Simulation summary

| Crystal | Symmetry | Method | Vibrational free energy (50 K) [meV/atom] | Vibrational free energy (100 K) [meV/atom] | Vibrational free energy (200 K) [meV/atom] | Vibrational free energy (298 K) [meV/atom] | Vibrational free energy (600 K) [meV/atom] | Vibrational free energy (1000 K) [meV/atom] |
|---|---|---|---|---|---|---|---|---|
| V5Si3 | I4/mcm | r²SCAN | 53 | 52 | 43 | 26 | -66 | -246 |
| lanthanum beryllate | C2/c | r²SCAN | 76 | 74 | 65 | 50 | -32 | -194 |
| Y2Be2SiO7 | P-421m | r²SCAN | 90 | 90 | 84 | 73 | 6 | -133 |
| CrPSe$_2$S$_2$ | C2/m | r2SCAN+rVV10 | 44 | 41 | 26 | 1 | -114 | -326 |
| Ba3SrCa2W2O12 | P1 | r²SCAN | 55 | 53 | 39 | 17 | -88 | -284 |
| α-titanium aluminum carbide 312 | - | r²SCAN | 72 | 71 | 65 | 52 | -23 | -177 |
| BaBiO2Cl | Cmcm | r²SCAN | 40 | 35 | 16 | -13 | -143 | -373 |
| ordered Sr$_{0.5}$Ca$_{0.5}$F$_2$ | I4$_1$/amd | r²SCAN | 44 | 42 | 30 | 9 | -98 | -298 |
| sodium niobium sulfide NaNbS$_6$ | Cc | r²SCAN | 43 | 40 | 24 | -1 | -117 | -331 |
| samarium molybdenum oxide Sm$_2$Mo$_2$O$_7$ | I4$_1$/a | r2SCAN+U | 62 | 60 | 50 | 32 | -60 | -237 |
| GeO | Pca21 | r2SCAN+rVV10 | 55 | 53 | 40 | 20 | -82 | -273 |
| brannerite-type magnesium metavanadate | - | r2SCAN+rVV10 | 79 | 78 | 70 | 55 | -24 | -182 |
| ScNi5 | P6/mmm | r²SCAN | 37 | 34 | 19 | -7 | -128 | -347 |
| Ni$_2$GaSbO$_6$ | R3 | r2SCAN+U | 70 | 69 | 62 | 49 | -29 | -187 |
| lead(IV) sulfide | I4/mcm | r²SCAN | 27 | 20 | -7 | -45 | -203 | -471 |
| yttrium copper silicide Y$_3$Cu$_4$Si$_4$ | Immm | r²SCAN | 37 | 34 | 18 | -8 | -129 | -350 |
| Ca(VO)$_2$(PO$_4$)$_2$ | Fdd2 | r2SCAN+U | 89 | 88 | 82 | 69 | -2 | -149 |
| MgHg2Te3 | Cmc21 | r2SCAN+rVV10 | 17 | 7 | -27 | -72 | -255 | -558 |
| gold chromium tin selenide AuCrSnSe$_3$ | Cmcm | r²SCAN | 24 | 17 | -8 | -44 | -200 | -467 |
| KSrAsO$_4$·8H$_2$O | I4$_1$md | r²SCAN | 194 | 193 | 186 | 174 | 112 | -12 |
| AlB2-type manganese diboride | - | r²SCAN | 92 | 91 | 86 | 75 | 12 | -124 |
| zinc-blende ZnS | - | r²SCAN | 39 | 36 | 21 | -5 | -124 | -342 |
| cesium technetium fluoride Cs$_2$TcF$_6$ | P$\bar{3}$m1 | r²SCAN | 42 | 37 | 16 | -13 | -144 | -376 |
| V(CO3)2 | P21/c | r2SCAN+U | 113 | 112 | 105 | 93 | 29 | -105 |